r2SCAN0 run on Y8Sc7SbO24 (space group #2) finished: calculated density = 5.14 g/cm^3, decomposition energy (negative if stable) = 90 meV/atom
r2SCAN+rVV10 run on ordered Cd0.8Zn0.2Se (space group #160) finished: calculated density = 5.56 g/cm^3, decomposition energy (negative if stable) = 18 meV/atom, cohesive energy = 2.78 eV atom⁻¹
r2SCAN+rVV10 run on Ag8ZrTe6 (space group #148) finished: calculated density = 7.77 g/cm^3, decomposition energy (negative if stable) = 21 meV/atom, cohesive energy = 3.35 eV atom⁻¹
r²SCAN run on MgSeO4 (space group Pnma) finished: calculated density = 3.74 g/cm^3, decomposition energy (negative if stable) = -63 meV/atom, cohesive energy = 4.15 eV atom⁻¹
r2SCAN+rVV10 run on UVC2 (space group #62) finished: calculated density = 11.01 g/cm^3, decomposition energy (negative if stable) = -38 meV/atom, cohesive energy = 7.08 eV atom⁻¹, N(EF) = 0.78 per eV per atom
r²SCAN run on Sc2BiTe (space group #57) finished: calculated density = 6.62 g/cm^3, decomposition energy (negative if stable) = -17 meV/atom, cohesive energy = 4.26 eV atom⁻¹, N(EF) = 0.50 per eV per atom
r²SCAN run on Ni3IrSi8 (space group #221) finished: calculated density = 6.06 g/cm^3, decomposition energy (negative if stable) = -6 meV/atom, cohesive energy = 5.28 eV atom⁻¹, N(EF) = 0.18 per eV per atom
r²SCAN run on Y3Te2 (space group #166) finished: calculated density = 5.57 g/cm^3, decomposition energy (negative if stable) = 61 meV/atom, cohesive energy = 4.57 eV atom⁻¹, N(EF) = 0.66 per eV per atom